gas-phase reaction MoOCl4 + Si(CH3)(OSiH3)3 → MoO(CH3)Cl3 + SiCl(OSiH3)3, second reactant: a molecular model of a methyl; surface modeled: a low-k organosilicate | ωB97X-D3(BJ) | reaction entropy ΔSr (298 K, 1 bar) 35.0 J/(mol K) | change in zero-point energy on reaction -0.3 kJ mol⁻¹
vapor-phase conversion of W(CO)5 into WH(CH3)(CO)5 via CH4 oxidative addition | ωB97X-D3(BJ) | reaction entropy ΔSr (298 K, 1 bar) -125.1 J/(mol K) | change in zero-point energy on reaction -3.6 kJ mol⁻¹
reaction MoCl4(g) + SiH2Cl2(g) → Mo(SiHCl2)Cl3(g) + HCl(g) | ωB97X-D3(BJ) | reaction entropy ΔSr (298 K, 1 bar) -7.2 J/(mol K) | change in zero-point energy on reaction -5.1 kJ mol⁻¹
bimolecular gas-phase addition step H2 + WOCl4 → WH(OH)Cl4 | ωB97X-D3(BJ) | reaction entropy ΔSr (298 K, 1 bar) -108.8 J/(mol K) | change in zero-point energy on reaction 25.9 kJ mol⁻¹
gas-phase oxidative addition IrCp + SiH2Cl2 → IrH(SiHCl2)Cp | ωB97X-D3(BJ) | reaction entropy ΔSr (298 K, 1 bar) -194.0 J/(mol K) | change in zero-point energy on reaction 8.5 kJ mol⁻¹
the gas-phase ligand exchange Pt(acac)2 + SiH2Cl2 → Pt(acac)Cl + SiH2ClOC(CH3)(CHC(CH3)(O)), acac: acetylacetonate | ωB97X-D3(BJ) | reaction entropy ΔSr (298 K, 1 bar) 64.0 J/(mol K) | change in zero-point energy on reaction -5.8 kJ mol⁻¹
homogeneous gas-phase protolytic reaction between SiCl(CH3)3 and HCOOH producing SiCl(CH3)2(OCHO) and CH4 | ωB97X-D3(BJ) | reaction entropy ΔSr (298 K, 1 bar) -21.8 J/(mol K) | change in zero-point energy on reaction -3.2 kJ mol⁻¹
gas-phase oxidative addition Ir(hfac)(CO)2 + H2 → IrH2(hfac)(CO)2, hfac: hexafluoroacetylacetonate | ωB97X-D3(BJ) | reaction entropy ΔSr (298 K, 1 bar) -108.0 J/(mol K) | change in zero-point energy on reaction 18.7 kJ mol⁻¹
the gas-phase reaction HfCpCl3 + SiH3OH → Hf(OSiH3)CpCl2 + HCl, second reactant: a molecular model of a lone silanol, in its smallest model; surface modeled: silica | ωB97X-D3(BJ) | reaction entropy ΔSr (298 K, 1 bar) -20.5 J/(mol K) | change in zero-point energy on reaction -9.2 kJ mol⁻¹
vapor-phase ligand metathesis of WBr5 with BH3 giving WHBr4 and BH2Br | ωB97X-D3(BJ) | reaction entropy ΔSr (298 K, 1 bar) 24.9 J/(mol K) | change in zero-point energy on reaction 4.3 kJ mol⁻¹
gas-phase reaction Mo(CO)5 + Si(NH2)4 → MoH(NHSi(NH2)3)(CO)5, second reactant: a molecular model of an amino group; surface modeled: silicon nitride | ωB97X-D3(BJ) (remark: the pair has a much lower bound form, so the molecule may stay on the site instead; the product's new H bridges the metal and a ligand's carbon) | reaction entropy ΔSr (298 K, 1 bar) -163.1 J/(mol K) | change in zero-point energy on reaction -6.6 kJ mol⁻¹
vapor-phase conversion of Rh(CH2CHCH2)(CO)2 into RhH(CH2CHCH2)I(CO)2 via HI oxidative addition | ωB97X-D3(BJ) (remark: the path may end in a higher isomer of the product) | reaction entropy ΔSr (298 K, 1 bar) -158.1 J/(mol K) | change in zero-point energy on reaction 14.4 kJ mol⁻¹
gas-phase reaction HfCp2Cl2 + Si(O)(OSiH3)2 → Hf(OSi(OSiH3)2(cyclo[CHCHCHCHCH]))CpCl2, second reactant: a molecular model of a silanone, which is an Si=O; surface modeled: silica | ωB97X-D3(BJ) | reaction entropy ΔSr (298 K, 1 bar) -181.2 J/(mol K) | change in zero-point energy on reaction 0.4 kJ mol⁻¹
gas-phase reaction Ru(C2H5)Cp(CO)2 + Si(NH2)4 → Ru(NHSi(NH2)3)Cp(CO)2 + C2H6, second reactant: a molecular model of an amino group; surface modeled: silicon nitride | ωB97X-D3(BJ) | reaction entropy ΔSr (298 K, 1 bar) -11.2 J/(mol K) | change in zero-point energy on reaction -3.2 kJ mol⁻¹
formation of TiCl2 and HCl from TiCl3 and a free H atom via gas-phase abstraction | ωB97X-D3(BJ) | reaction entropy ΔSr (298 K, 1 bar) 33.9 J/(mol K) | change in zero-point energy on reaction 13.0 kJ mol⁻¹
gas-phase protolysis Al(N(CH3)2)3 + HCl → Al(N(CH3)2)2Cl + HN(CH3)2 | ωB97X-D3(BJ) | reaction entropy ΔSr (298 K, 1 bar) 39.9 J/(mol K) | change in zero-point energy on reaction 13.8 kJ mol⁻¹
vapor-phase ligand metathesis of TiBr4 with Si2H6 giving TiHBr3 and SiH3SiH2Br | ωB97X-D3(BJ) | reaction entropy ΔSr (298 K, 1 bar) 35.7 J/(mol K) | change in zero-point energy on reaction -1.7 kJ mol⁻¹
the gas-phase silylation Ru(acac)2(CO)2 + Si2H6 → Ru(SiH3)(acac)(CO)2 + SiH3OC(CH3)(CHC(CH3)(O)), acac: acetylacetonate | ωB97X-D3(BJ) | reaction entropy ΔSr (298 K, 1 bar) 36.2 J/(mol K) | change in zero-point energy on reaction 4.5 kJ mol⁻¹
gas-phase reaction HfCpCl3 + Si(NH2)4 → Hf(NH2)Cl3 + Si(NH2)3(cyclo[CHCHCHCHCH]), second reactant: a molecular model of an amino group; surface modeled: silicon nitride | ωB97X-D3(BJ) | reaction entropy ΔSr (298 K, 1 bar) 62.1 J/(mol K) | change in zero-point energy on reaction -11.4 kJ mol⁻¹
NiCl2 + SiH2 → Ni(SiH2Cl)Cl (insertion, gas phase) | ωB97X-D3(BJ) (remark: a species has a lower, rearranged form; the bond is only partly broken in the product) | reaction entropy ΔSr (298 K, 1 bar) -151.0 J/(mol K) | change in zero-point energy on reaction 16.8 kJ mol⁻¹
vapor-phase conversion of MoI4 into MoH(NH2)I4 via NH3 oxidative addition | ωB97X-D3(BJ) | reaction entropy ΔSr (298 K, 1 bar) -151.1 J/(mol K) | change in zero-point energy on reaction 1.0 kJ mol⁻¹
bimolecular gas-phase addition step SiH4 + WOF4 → WH(SiH3O)F4 | ωB97X-D3(BJ) | reaction entropy ΔSr (298 K, 1 bar) -110.1 J/(mol K) | change in zero-point energy on reaction 7.3 kJ mol⁻¹
vapor-phase ligand metathesis of Si(CH3)4 with AlCl3 giving SiCl(CH3)3 and Al(CH3)Cl2 | ωB97X-D3(BJ) | reaction entropy ΔSr (298 K, 1 bar) 31.0 J/(mol K) | change in zero-point energy on reaction -2.2 kJ mol⁻¹
gas-phase reaction MoH2Cp2 + Si(NH2)4 → MoH(NH2)Cp2 + SiH(NH2)3, second reactant: a molecular model of an amino group; surface modeled: silicon nitride | ωB97X-D3(BJ) | reaction entropy ΔSr (298 K, 1 bar) 26.8 J/(mol K) | change in zero-point energy on reaction -0.7 kJ mol⁻¹
gas-phase reaction Hf(CH3)2Cp2 + Si(O)(OSiH3)3 → Hf(CH2)(CH3)Cp2 + Si(OH)(OSiH3)3, second reactant: a molecular model of a non-bridging oxygen, which is an Si-O radical; surface modeled: silica | ωB97X-D3(BJ) | reaction entropy ΔSr (298 K, 1 bar) -0.3 J/(mol K) | change in zero-point energy on reaction -1.9 kJ mol⁻¹
vapor-phase ligand metathesis of HfI4 with AlH3 giving HfHI3 and AlH2I | ωB97X-D3(BJ) | reaction entropy ΔSr (298 K, 1 bar) 37.3 J/(mol K) | change in zero-point energy on reaction 2.8 kJ mol⁻¹
gas-phase ligand exchange Mo(CH2CHCH2)Cp(CO)2 + SiH2Cl2 → MoCpCl(CO)2 + SiH2ClCH2CHCH2 | ωB97X-D3(BJ) | reaction entropy ΔSr (298 K, 1 bar) 45.2 J/(mol K) | change in zero-point energy on reaction -6.0 kJ mol⁻¹
gas-phase ligand exchange ZnCl2 + SiH3N(CH3)2 → Zn(N(CH3)2)Cl + SiH3Cl | ωB97X-D3(BJ) | reaction entropy ΔSr (298 K, 1 bar) 7.1 J/(mol K) | change in zero-point energy on reaction -2.6 kJ mol⁻¹
formation of SiH2CH3 and HBr from SiH3CH3 and a free Br atom via gas-phase abstraction | ωB97X-D3(BJ) | reaction entropy ΔSr (298 K, 1 bar) 36.1 J/(mol K) | change in zero-point energy on reaction -9.5 kJ mol⁻¹
homogeneous gas-phase protolytic reaction between CuCl and HCOOH producing Cu(HCOO) and HCl | ωB97X-D3(BJ) | reaction entropy ΔSr (298 K, 1 bar) -11.6 J/(mol K) | change in zero-point energy on reaction -12.9 kJ mol⁻¹
the gas-phase ligand exchange NbI5 + AlCl3 → NbClI4 + AlCl2I | ωB97X-D3(BJ) | reaction entropy ΔSr (298 K, 1 bar) 17.3 J/(mol K) | change in zero-point energy on reaction 0.1 kJ mol⁻¹
gas-phase oxidative addition IrCp + Si2H6 → Ir(SiH3)2Cp | ωB97X-D3(BJ) | reaction entropy ΔSr (298 K, 1 bar) -181.7 J/(mol K) | change in zero-point energy on reaction 9.6 kJ mol⁻¹